the gas-phase oxidative addition Ru(Me-amd)2(CO) + CH3OH → RuH(Me-amd)2(CH3O)(CO), Me-amd: N,N'-dimethylacetamidinate by transition-state theory with Eckart tunneling on PW6B95-D3(BJ)//ωB97X-D3(BJ) (remark: the same calculation in ωB97M-V missed its lab check on rates; part of the path wasn't followed, so the barrier may be higher; may be far slower at low pressure) => log10 of the high-pressure-limit rate constant (cm³ molecule⁻¹ s⁻¹) at 100 °C -27.3, log10 of the high-pressure-limit rate constant (cm³ molecule⁻¹ s⁻¹) at 200 °C -24.8, log10 of the high-pressure-limit rate constant (cm³ molecule⁻¹ s⁻¹) at 300 °C -23.0, log10 of the high-pressure-limit rate constant (cm³ molecule⁻¹ s⁻¹) at 400 °C -21.7
the gas-phase silylation Pt(MeCp)(CH3)3 + Si2Cl6 → Pt(SiCl3)(MeCp)(CH3)2 + SiCl3CH3 by transition-state theory with Eckart tunneling on ωB97M-V//ωB97X-D3(BJ) (remark: not checked against measurements; part of the path wasn't followed, so the barrier may be higher; a far lower saddle may exist) => log10 of the high-pressure-limit rate constant (cm³ molecule⁻¹ s⁻¹) at 100 °C -44.1, log10 of the high-pressure-limit rate constant (cm³ molecule⁻¹ s⁻¹) at 200 °C -38.3, log10 of the high-pressure-limit rate constant (cm³ molecule⁻¹ s⁻¹) at 300 °C -34.5, log10 of the high-pressure-limit rate constant (cm³ molecule⁻¹ s⁻¹) at 400 °C -31.9
metathesis reaction SiH2I2 + SiF4 → SiHFI2 + SiHF3 in the gas phase by transition-state theory with Eckart tunneling on PW6B95-D3(BJ)//ωB97X-D3(BJ) (remark: not checked against measurements) => log10 of the high-pressure-limit rate constant (cm³ molecule⁻¹ s⁻¹) at 100 °C -37.6, log10 of the high-pressure-limit rate constant (cm³ molecule⁻¹ s⁻¹) at 200 °C -32.7, log10 of the high-pressure-limit rate constant (cm³ molecule⁻¹ s⁻¹) at 300 °C -29.5, log10 of the high-pressure-limit rate constant (cm³ molecule⁻¹ s⁻¹) at 400 °C -27.2
insertion reaction VCl4 + SiF2 → V(SiClF2)Cl3 in the gas phase by transition-state theory with Eckart tunneling on r2SCAN-D4//ωB97X-D3(BJ) (remark: the same calculation in ωB97M-V missed its lab check on rates; overstated, as the saddle lies below the reactants; may be far slower at low pressure) => log10 of the high-pressure-limit rate constant (cm³ molecule⁻¹ s⁻¹) at 100 °C -13.0, log10 of the high-pressure-limit rate constant (cm³ molecule⁻¹ s⁻¹) at 200 °C -13.2, log10 of the high-pressure-limit rate constant (cm³ molecule⁻¹ s⁻¹) at 300 °C -13.3, log10 of the high-pressure-limit rate constant (cm³ molecule⁻¹ s⁻¹) at 400 °C -13.3
the gas-phase ligand exchange Co(CH2CHCH2)(CO)3 + AlH(CH3)2 → CoH(CO)3 + Al(CH2CHCH2)(CH3)2 by transition-state theory with Eckart tunneling on ωB97M-V//ωB97X-D3(BJ) (ωB97X-V for some structures) (remark: not checked against measurements) => log10 of the high-pressure-limit rate constant (cm³ molecule⁻¹ s⁻¹) at 100 °C -21.7, log10 of the high-pressure-limit rate constant (cm³ molecule⁻¹ s⁻¹) at 200 °C -20.2, log10 of the high-pressure-limit rate constant (cm³ molecule⁻¹ s⁻¹) at 300 °C -19.2, log10 of the high-pressure-limit rate constant (cm³ molecule⁻¹ s⁻¹) at 400 °C -18.4
gas-phase proton-transfer reaction YCl3 + HCOOH → Y(HCOO)Cl2 + HCl by transition-state theory with Eckart tunneling on ωB97M-V//ωB97X-D3(BJ) (remark: this method missed its lab check on rates; in ωB97M-V at 300 °C it's limited by collisions, so only an upper bound; overstated, as the saddle lies below the reactants) => log10 of the high-pressure-limit rate constant (cm³ molecule⁻¹ s⁻¹) at 100 °C -9.4, log10 of the high-pressure-limit rate constant (cm³ molecule⁻¹ s⁻¹) at 200 °C -9.4, log10 of the high-pressure-limit rate constant (cm³ molecule⁻¹ s⁻¹) at 300 °C -9.4, log10 of the high-pressure-limit rate constant (cm³ molecule⁻¹ s⁻¹) at 400 °C -9.4
gas-phase oxidative-addition pathway from Ru(CH2CHCHCH2)(CO)2 + H2O to RuH(CH2CHCHCH2)(OH)(CO)2 by transition-state theory with Eckart tunneling on CCSD(T)//ωB97X-D3(BJ) (remark: the same calculation in ωB97M-V missed its lab check on rates; part of the path wasn't followed, so the barrier may be higher; may be far slower at low pressure; its basis overbinds saddles with such heavy atoms, so the barrier is probably too low) => log10 of the high-pressure-limit rate constant (cm³ molecule⁻¹ s⁻¹) at 100 °C -26.9, log10 of the high-pressure-limit rate constant (cm³ molecule⁻¹ s⁻¹) at 200 °C -24.2, log10 of the high-pressure-limit rate constant (cm³ molecule⁻¹ s⁻¹) at 300 °C -22.3, log10 of the high-pressure-limit rate constant (cm³ molecule⁻¹ s⁻¹) at 400 °C -21.0
the gas-phase protolysis MoHCp(CO)3 + HCOOH → Mo(HCOO)Cp(CO)3 + H2 by transition-state theory with Eckart tunneling on PW6B95-D3(BJ)//ωB97X-D3(BJ) (remark: the same calculation in ωB97M-V missed its lab check on rates) => log10 of the high-pressure-limit rate constant (cm³ molecule⁻¹ s⁻¹) at 100 °C -37.4, log10 of the high-pressure-limit rate constant (cm³ molecule⁻¹ s⁻¹) at 200 °C -32.5, log10 of the high-pressure-limit rate constant (cm³ molecule⁻¹ s⁻¹) at 300 °C -29.3, log10 of the high-pressure-limit rate constant (cm³ molecule⁻¹ s⁻¹) at 400 °C -27.0